Simulation summary

HfZrTiN3 (#156) by PBEsol => elastic constant C33 456.4 GPa, elastic constant C44 204.3 GPa, Poisson's ratio (Hill average) 0.243, longitudinal speed of sound in a polycrystal 7.421 km/s, transverse speed of sound in a polycrystal 4.326 km/s, elastic Debye temperature 645.1 K